Calculated properties

## monoclinic hafnium oxide [P21/c], W_Hf–Sn_Hf complex, spin-1/2 center with charge +1 and roughly C1 symmetry
PBEsol on HSE06 geometries results
total hafnium spin population: 0.06 electrons
total oxygen spin population: 0.26 electrons
total tin spin population: 0.00 electrons
total tungsten spin population: 0.68 electrons

## ordered Hf0.5Zr0.5O2 [Pc], V_O–Mg_Hf complex, polar orthorhombic phase, alternating Hf/Zr (001) layers, charge state -1, S = 1/2, O site coordinated by 2 Hf and 1 Zr (average distance 2.11 Å), approximately C1 symmetry
DD-PBE0 on HSE06 geometries results
total hafnium spin population: 0.19 electrons
total magnesium spin population: 0.11 electrons
total oxygen spin population: 0.36 electrons
total zirconium spin population: 0.33 electrons